According to r2SCAN, an In atom (bonded to 6 O; 2.21 Å from the defect) at an O vacancy (charge +2; the missing O was bonded to 4 In and 1 Ga; nearest metals Ga at 2.2 Å, In at 2.2 Å, In at 2.4 Å, In at 2.5 Å and In at 2.6 Å) in amorphous InGaO_x (In/Ga = 3/1) (remark: not checked against measurements; a learned potential made the glass; includes a lasting rearrangement of the glass; without the cell's charged background, about 0.2 eV higher per unit of positive charge; with the core hole its sign may differ) has an initial-state In 1s core-level binding energy shift relative to the In average in the defect-free film of 0.68 eV and an In 1s binding energy shift without final-state effects, relative to the same atom in the absence of the defect of 0.34 eV. At the r2SCAN level, an In atom (bonded to 5 O and 1 H; to 6 O without the defect; 2.22 Å from the defect) at an O vacancy holding one H (charge -1; as H on metal; the missing O was bonded to 1 In, 1 Ga and 1 Zn; nearest metals Ga at 1.9 Å, Zn at 1.9 Å, In at 2.2 Å, In at 3.5 Å and Ga at 3.5 Å) in amorphous multicomponent oxide with In, Ga and Zn cations in a mole ratio of 2:1:2 (remark: not checked against measurements; a learned potential made the glass; it may ionize in a larger cell; metals trap two of the electrons, and in HSE06 such forms are almost never as stable as charge +1; without the cell's charged background, about 0.2 eV higher per unit of positive charge; with the core hole its sign may differ) shows an initial-state In 1s core-level binding energy shift relative to the In average in the defect-free film of -0.01 eV and an In 1s binding energy shift without final-state effects, relative to the same atom in the absence of the defect of 0.49 eV. According to r2SCAN, an In atom (bonded to 4 O and 1 H; to 5 O without the defect; 2.09 Å from the defect) at interstitial H (charge -1; as H on metal; nearest metals In at 1.9 Å, In at 2.1 Å, Ga at 3.1 Å, Ga at 3.1 Å and Zn at 3.4 Å) in low-density amorphous InGaZnO4 (5.24 g/cm³) (remark: not checked against measurements; a learned potential made the glass; usually not the lowest form at this charge; without the cell's charged background, about 0.2 eV higher per unit of positive charge; with the core hole its sign may differ) has an initial-state In 1s core-level binding energy shift relative to the In average in the defect-free film of -0.09 eV and an In 1s binding energy shift without final-state effects, relative to the same atom in the absence of the defect of -0.06 eV. According to r2SCAN, an In atom (neighbours O at 2.14, 2.19, 2.21 and 2.27 Å; H at 1.84 Å; nearest metal Ga at 3.13 Å; 1.84 Å from the defect) at an O vacancy holding one H (charge +1; as H on metal; the missing O was bonded to 2 In, 1 Ga and 1 Zn; nearest metals In at 2.1 Å, In at 2.3 Å, Ga at 2.3 Å, Zn at 3.0 Å and Zn at 3.4 Å) in amorphous In-Ga-Zn oxide (In:Ga:Zn = 2:1:3) (remark: not checked against measurements; a learned potential made the glass; without the cell's charged background, about 0.2 eV higher per unit of positive charge; with the core hole its sign may differ) has an initial-state In 1s core-level binding energy shift relative to the In average in the defect-free film of 0.41 eV and an In 1s binding energy shift without final-state effects, relative to the same atom in the absence of the defect of 0.10 eV. According to r2SCAN, an In atom (bonded to 6 O; 3.68 Å from the defect) at interstitial H (charge -1; as a hydroxyl; nearest metals Ga at 2.4 Å, Ga at 2.4 Å, Ga at 2.5 Å, In at 2.7 Å and In at 2.9 Å) in amorphous multicomponent oxide with In, Ga and Zn cations in a mole ratio of 1:4:1 (remark: not checked against measurements; a learned potential made the glass; metals trap two of the electrons, and in HSE06 such forms are almost never as stable as charge +1; includes a lasting rearrangement of the glass; without the cell's charged background, about 0.2 eV higher per unit of positive charge; with the core hole its sign may differ) has an initial-state In 1s core-level binding energy shift relative to the In average in the defect-free film of -0.62 eV and an In 1s binding energy shift without final-state effects, relative to the same atom in the absence of the defect of -0.31 eV. At the r2SCAN level, an In atom (bonded to 6 O; 3.39 Å from the defect) at an O vacancy holding one H (charge +1; as H on metal; the missing O was bonded to 2 In, 1 Ga and 1 Zn; nearest metals In at 2.1 Å, Zn at 2.2 Å, In at 2.2 Å, Ga at 2.4 Å and In at 3.6 Å) in amorphous multicomponent oxide with In, Ga and Zn cations in a mole ratio of 10:1:1 (remark: not checked against measurements; a learned potential made the glass; without the cell's charged background, about 0.2 eV higher per unit of positive charge; with the core hole its sign may differ) shows an initial-state In 1s core-level binding energy shift relative to the In average in the defect-free film of 0.04 eV and an In 1s binding energy shift without final-state effects, relative to the same atom in the absence of the defect of 0.09 eV. According to r2SCAN, an In atom (neighbours O at 2.06, 2.16, 2.16, 2.18 and 2.28 Å; nearest metal Ga at 3.16 Å; 2.3 Å from the defect) at an O vacancy (charge +2; the missing O was bonded to 2 In, 1 Ga and 1 Zn; nearest metals In at 2.1 Å, In at 2.3 Å, Ga at 2.4 Å, Zn at 2.9 Å and Ga at 3.3 Å) in amorphous multicomponent oxide with In, Ga and Zn cations in a mole ratio of 3:1:2 (remark: not checked against measurements; a learned potential made the glass; includes a lasting rearrangement of the glass; without the cell's charged background, about 0.2 eV higher per unit of positive charge; with the core hole its sign may differ) has an initial-state In 1s core-level binding energy shift relative to the In average in the defect-free film of 0.38 eV and an In 1s binding energy shift without final-state effects, relative to the same atom in the absence of the defect of 0.31 eV. According to r2SCAN, an In atom (bonded to 6 O; 2.59 Å from the defect) at interstitial H (charge +1; as a hydroxyl; nearest metals In at 2.3 Å, Zn at 2.5 Å, In at 2.6 Å, In at 2.6 Å and In at 2.9 Å) in amorphous InZnO_x (In/Zn = 1/1) (remark: not checked against measurements; a learned potential made the glass; without the cell's charged background, about 0.2 eV higher per unit of positive charge; with the core hole its sign may differ) has an initial-state In 1s core-level binding energy shift relative to the In average in the defect-free film of 0.41 eV and an In 1s binding energy shift without final-state effects, relative to the same atom in the absence of the defect of 0.21 eV. According to r2SCAN, an In atom (neighbours O at 2.05, 2.11, 2.16, 2.17 and 2.18 Å; nearest metal Zn at 3.06 Å; 2.52 Å from the defect) at interstitial H (charge +1; as a hydroxyl; nearest metals In at 2.5 Å, Ga at 2.7 Å, In at 2.7 Å, In at 2.8 Å and In at 3.1 Å) in amorphous multicomponent oxide with In, Ga and Zn cations in a mole ratio of 2:1:1 (remark: not checked against measurements; a learned potential made the glass; without the cell's charged background, about 0.2 eV higher per unit of positive charge; with the core hole its sign may differ) has an initial-state In 1s core-level binding energy shift relative to the In average in the defect-free film of 0.51 eV and an In 1s binding energy shift without final-state effects, relative to the same atom in the absence of the defect of 0.51 eV. At the r2SCAN level, an In atom (neighbours O at 2.10, 2.16, 2.18, 2.25 and 2.61 Å; H at 1.91 Å; nearest metal In at 3.11 Å; 1.91 Å from the defect) at an O vacancy holding one H (charge +1; as H on metal; the missing O was bonded to 3 In; nearest metals In at 2.1 Å, In at 2.3 Å, In at 2.5 Å, In at 3.1 Å and In at 3.2 Å) in amorphous InZnO_x (In/Zn = 5/1) (remark: not checked against measurements; a learned potential made the glass; without the cell's charged background, about 0.2 eV higher per unit of positive charge; with the core hole its sign may differ) shows an initial-state In 1s core-level binding energy shift relative to the In average in the defect-free film of 0.56 eV and an In 1s binding energy shift without final-state effects, relative to the same atom in the absence of the defect of 0.51 eV. At the r2SCAN level, an In atom (bonded to 5 O; to 6 O without the defect; 2.62 Å from the defect) at an O vacancy (charge 0; the missing O was bonded to 2 In and 2 Zn; nearest metals In at 1.4 Å, Zn at 1.8 Å, Zn at 2.6 Å, In at 2.6 Å and Zn at 3.1 Å) in amorphous In-Ga-Zn oxide (In:Ga:Zn = 5:1:3) (remark: not checked against measurements; a learned potential made the glass; with the core hole its sign may differ) shows an initial-state In 1s core-level binding energy shift relative to the In average in the defect-free film of 0.22 eV and an In 1s binding energy shift without final-state effects, relative to the same atom in the absence of the defect of 0.11 eV. According to r2SCAN, an In atom (bonded to 4 O; 2.91 Å from the defect) at interstitial H (charge +1; as a hydroxyl; nearest metals Zn at 2.3 Å, In at 2.6 Å, In at 2.6 Å, Zn at 2.6 Å and In at 2.9 Å) in amorphous InZnO_x (In/Zn = 2/1) (remark: not checked against measurements; a learned potential made the glass; without the cell's charged background, about 0.2 eV higher per unit of positive charge; with the core hole its sign may differ) has an initial-state In 1s core-level binding energy shift relative to the In average in the defect-free film of 0.44 eV and an In 1s binding energy shift without final-state effects, relative to the same atom in the absence of the defect of 0.06 eV. At the r2SCAN level, an In atom (bonded to 5 O and 1 H; to 5 O without the defect; 2.10 Å from the defect) at an O vacancy holding one H (charge +1; as H on metal; the missing O was bonded to 3 In and 1 Zn; nearest metals Zn at 1.9 Å, In at 2.1 Å, In at 2.2 Å, In at 2.4 Å and In at 3.6 Å) in amorphous In-Ga-Zn oxide (In:Ga:Zn = 4:1:1) (remark: not checked against measurements; a learned potential made the glass; without the cell's charged background, about 0.2 eV higher per unit of positive charge; with the core hole its sign may differ) shows an initial-state In 1s core-level binding energy shift relative to the In average in the defect-free film of 0.54 eV and an In 1s binding energy shift without final-state effects, relative to the same atom in the absence of the defect of 0.34 eV. At the r2SCAN level, an In atom (bonded to 5 O; 3.81 Å from the defect) at an O vacancy holding two H (charge 0; as two H on metals; the missing O was bonded to 3 In; nearest metals In at 2.0 Å, In at 2.3 Å, In at 2.8 Å, Zn at 3.5 Å and Zn at 3.6 Å) in amorphous In-Zn oxide (In:Zn = 1:5) (remark: not checked against measurements; a learned potential made the glass; with the core hole its sign may differ) shows an initial-state In 1s core-level binding energy shift relative to the In average in the defect-free film of 0.03 eV and an In 1s binding energy shift without final-state effects, relative to the same atom in the absence of the defect of 0.06 eV. According to r2SCAN, an In atom (bonded to 5 O; 2.90 Å from the defect) at interstitial H (charge +1; as a hydroxyl; nearest metals Zn at 2.4 Å, Zn at 2.5 Å, Zn at 2.5 Å, Zn at 2.5 Å and In at 2.6 Å) in amorphous InZnO_x (In/Zn = 1/3) (remark: not checked against measurements; a learned potential made the glass; without the cell's charged background, about 0.2 eV higher per unit of positive charge; with the core hole its sign may differ) has an initial-state In 1s core-level binding energy shift relative to the In average in the defect-free film of 0.36 eV and an In 1s binding energy shift without final-state effects, relative to the same atom in the absence of the defect of 0.05 eV. According to r2SCAN, an In atom (neighbours O at 2.12, 2.14, 2.15, 2.18 and 2.18 Å; nearest metal In at 3.18 Å; 2.69 Å from the defect) at interstitial H (charge +1; as a hydroxyl; nearest metals In at 2.7 Å, In at 2.7 Å, In at 2.8 Å, In at 3.1 Å and In at 3.3 Å) in a-In2O3 (remark: not checked against measurements; a learned potential made the glass; includes a lasting rearrangement of the glass; without the cell's charged background, about 0.2 eV higher per unit of positive charge; with the core hole its sign may differ) has an initial-state In 1s core-level binding energy shift relative to the In average in the defect-free film of 0.59 eV and an In 1s binding energy shift without final-state effects, relative to the same atom in the absence of the defect of 0.20 eV. At the r2SCAN level, an In atom (bonded to 5 O; 3.52 Å from the defect) at an O vacancy (charge 0; the missing O was bonded to 3 In; nearest metals In at 1.7 Å, In at 1.9 Å, In at 2.6 Å, Ga at 3.4 Å and Ga at 3.5 Å) in amorphous InGaO_x (In/Ga = 1/1) (remark: not checked against measurements; a learned potential made the glass; with the core hole its sign may differ) shows an initial-state In 1s core-level binding energy shift relative to the In average in the defect-free film of 0.08 eV and an In 1s binding energy shift without final-state effects, relative to the same atom in the absence of the defect of 0.01 eV. According to r2SCAN, an In atom (bonded to 5 O; 2.71 Å from the defect) at interstitial H (charge -1; as H on metal; nearest metals Ga at 1.6 Å, Zn at 2.1 Å, In at 2.7 Å, Zn at 3.2 Å and Ga at 3.3 Å) in amorphous In-Ga-Zn oxide (In:Ga:Zn = 1:3:6) (remark: not checked against measurements; a learned potential made the glass; usually not the lowest form at this charge; includes a lasting rearrangement of the glass; without the cell's charged background, about 0.2 eV higher per unit of positive charge; with the core hole its sign may differ) has an initial-state In 1s core-level binding energy shift relative to the In average in the defect-free film of -0.35 eV and an In 1s binding energy shift without final-state effects, relative to the same atom in the absence of the defect of -0.56 eV. According to r2SCAN, an In atom (bonded to 6 O; to 5 O without the defect; 2.30 Å from the defect) at an O vacancy (charge +2; the missing O was bonded to 2 In, 1 Ga and 1 Zn; nearest metals Ga at 2.1 Å, In at 2.3 Å, Zn at 2.5 Å, In at 2.7 Å and Ga at 3.6 Å) in amorphous multicomponent oxide with In, Ga and Zn cations in a mole ratio of 1:3:2 (remark: not checked against measurements; a learned potential made the glass; includes a lasting rearrangement of the glass; without the cell's charged background, about 0.2 eV higher per unit of positive charge; with the core hole its sign may differ) has an initial-state In 1s core-level binding energy shift relative to the In average in the defect-free film of 0.08 eV and an In 1s binding energy shift without final-state effects, relative to the same atom in the absence of the defect of -0.24 eV. At the r2SCAN level, an In atom (bonded to 5 O; 2.97 Å from the defect) at an O vacancy (charge 0; the missing O was bonded to 1 In, 1 Ga and 1 Zn; nearest metals Ga at 1.6 Å, Zn at 1.7 Å, In at 2.3 Å, In at 3.0 Å and Zn at 3.1 Å) in amorphous In-Ga-Zn oxide (In:Ga:Zn = 4:2:3) (remark: not checked against measurements; a learned potential made the glass; with the core hole its sign may differ) shows an initial-state In 1s core-level binding energy shift relative to the In average in the defect-free film of -0.27 eV and an In 1s binding energy shift without final-state effects, relative to the same atom in the absence of the defect of 0.07 eV.